Calculated properties

According to rev-vdW-DF2, an adlayer of CO on Mo(111) (1.2 nm² cell) has a surface work function at 0.8 adsorbates/nm² of 4.44 eV, an average Bader charge per adsorbate at a coverage of 0.8 nm⁻² of -1.11 e, a surface work function at 3.3 adsorbates/nm² of 4.95 eV, an average Bader charge per adsorbate at a coverage of 3.3 nm⁻² of -1.15 e, a surface work function at 5.8 adsorbates/nm² of 5.48 eV and an average Bader charge per adsorbate at a coverage of 5.8 nm⁻² of -1.05 e.